Simulation summary

niobium selenide Nb5Se4 (I4/m), Al-on-Nb substitution (7-fold site), site fraction 1/15 by DFT-HSE06 -> average DOS within approximately ±0.4 eV of the Fermi level 0.390 states/eV per atom